Calculated properties

r²SCAN with HSE06 band edges run on BiSnSbO6 [P-31c, no. 163], N_O finished: emission linewidth at 300 K for electron capture by the 0 charge state = 0.61 eV
r²SCAN with HSE06 band edges run on Sr3WO6 [R-3, no. 148], La_Sr (remark: further charges may be stable) finished: PL band width W(300 K) for hole capture by the 0 state = 0.68 eV
r²SCAN with HSE06 band edges run on Ba2SrTeO6 [R-3], V on Te's site (remark: further charges may be stable) finished: emission linewidth at 300 K for electron capture by the 0 charge state = 0.80 eV
r²SCAN with HSE06 band edges run on monoclinic AlNbO4 [C2/m, no. 12], N_O, Wyck. 4i, x/a = 0.36, y/b = 0, z/c = 0.3 finished: emission linewidth at 300 K for electron capture by the 0 charge state = 0.70 eV